[DD-r2SCANH with spin-orbit coupling] Li2CdGeS4 (Pmn21): calculated band-gap energy = 4.22 eV [measured: optical gap 3.15 eV (powder, direct, diffuse reflectance)]
[r2SCAN+rVV10] (101) Na2InBi5 surface (I4/mmm): surface energy = 0.40 J/m^2